DFT results

Crystal  System  Method  ¹⁴N nuclear quadrupole coupling constant [MHz]  ∫(ρ↑ − ρ↓) dV over the atom's Voronoi cell [electrons]
AlN  lithium incorporated on the aluminum sublattice (Li_Al), charge 0, spin 1, about Cs symmetry, nucleus: N with 4 Al at 1.89 Å, 2.9 Å from the atom with the most spin, mean of 5 alike  r2SCAN on HSE06 geometries  0.22  0.048